pristine TiN(100), surface Ti atom (bonded to 5 N, and to Pt of the adsorbate; 0.2 Å above the adsorbate-free surface's top heavy atom) beside intact adsorbed Pt(MeCp)Me3, surface coverage 0.86 nm⁻²; RPBE ΔSCF on r²SCAN+rVV10 geometries (remark: its lab check passed, but had no case like this; partly dissociated, with a bond stretched by over 18%; its calibration, in a metal, may not carry over); Ti 2p3/2 binding energy (referenced to the Fermi level, calibrated to one measured line) 455.36 eV
bare C54-TiSi2(001), surface Ti atom (bonded to 8 Si, and to Cl and Al of the adsorbate; 0.1 Å above the adsorbate-free surface's top heavy atom) beside intact adsorbed AlCl3, coverage 0.64 per nm²; PBEsol ΔSCF on r²SCAN+rVV10 geometries (remark: its lab check passed, but had no case like this; the thin slab distorts; the surface is metastable, as it has a lower form; its calibration, in a metal, may not carry over; at best metastable, as a reacted form is lower; a bond of the surface opens); Ti 2p3/2 binding energy (referenced to the Fermi level, calibrated to one measured line) 454.13 eV